* Fm-3m TbAs(100) on F-43m ZnS(110): r2SCAN+rVV10 shortest interatomic distance across the interface 2.58 Å, potential step due to the interface dipole -0.941 eV
* In0.625Ga0.375As/In0.875Al0.125P on InP(001): HSE06 + spin-orbit coupling conduction band lineup (In₀.₈₇₅Al₀.₁₂₅P measured from In₀.₆₂₅Ga₀.₃₇₅As) 0.544 eV, valence band lineup (In₀.₆₂₅Ga₀.₃₇₅As measured from In₀.₈₇₅Al₀.₁₂₅P) 0.493 eV, calculated Eg(In₀.₆₂₅Ga₀.₃₇₅As) 0.536 eV, calculated Eg(In₀.₈₇₅Al₀.₁₂₅P) 1.57 eV
* neodymium scandate (100) on a cadmium telluride (110) substrate: r2SCAN+rVV10 work of separation 0.500 J/m², shortest interatomic distance across the interface 2.21 Å, potential step due to the interface dipole -0.650 eV
* hexagonal carbon(0001) on a dysprosium dihydride (111) substrate: r2SCAN+rVV10 work of separation 0.443 J/m², shortest interatomic distance across the interface 2.82 Å, contact potential difference Φ(C) − Φ(DyH₂) 1.26 eV